Calculated properties

* a-ZrO₂ on a-Al₂O₃, Zr atom (bonded to 7 O at 2.02 to 2.28 Å; 3.0 Å from the defect's centre; 3.2 Å into the amorphous ZrO2 from the interface) at an O vacancy (charge +2; 1.7 Å into the amorphous ZrO2 from the interface) in a stack: HSE06 (remark: one small model of the interface; includes a wider rearrangement of the stack) ground-state IAO charge of Zr 1.64 e